Computed values

We ran r2SCAN meta-GGA on LiCuAl (P-3m1) and found that its formation energy per atom is -0.17 eV per atom.

We ran r2SCAN meta-GGA on LaBiAl2O6 (Cmc21) and found that its formation energy per atom is -2.93 eV per atom.

We ran r2SCAN meta-GGA on ScS2 (C2/m) and found that its formation energy per atom is -1.76 eV per atom.

When Ba3Nb2O7 (I4/mmm) is calculated with r2SCAN meta-GGA, the formation energy per atom is -3.07 eV per atom.